Computed values

free-standing (001) slab of polar orthorhombic (Pca21) ZrO₂ with 4 cation layers, 27 Å² surface cell, each face with 2 O replaced at 2 F per O, polar along [001], faces identified by polarization as cut
functional: LDA on r2SCAN+rVV10 geometries
remark: not checked against measurements; the film left that phase as it relaxed, and what it became depends on the search; rough, as the bare film leaves this phase
energy change from the bare film (per O replaced by 2 F, taking up HF and giving off H2O, negative if favorable): -2.716 eV